ZnTaN2 (P-6m2) / PET-OMat-S (machine-learned potential) (remark: without LO-TO splitting) / top zone-centre optical mode: 647 cm⁻¹
orthorhombic B1 Re3 (Cmcm), -2.4% [100] uniaxial strain / PET-OMat-S (machine-learned potential) / strain energy per atom: 8.067 meV per atom / uniaxial stress (tension positive): -8.784 GPa
rhombohedral K1 O2 Sb1 (R-3m) / MACE-MPA-0 (machine-learned potential) / C<sub>44</sub>: 27.38 GPa / Hill-averaged Poisson ratio: 0.304 / aggregate compressional wave velocity V<sub>P</sub>: 4.981 km s⁻¹ / aggregate shear-wave velocity V<sub>S</sub>: 2.645 km s⁻¹ / θ<sub>D</sub> from the mean sound velocity: 340.1 K
monoclinic RbK5Br6 (C2/m, no. 12), in the RbK5Cl6 lattice / PBEsol / mean NN distance: 3.102 Å / mean distance d<sub>avg</sub> of the 6 nearest atoms from the Br site: 3.137 Å